Computed values

NaBiSe2 (R-3m) was studied in HSE06, where its calculated band gap equals 1.71 eV.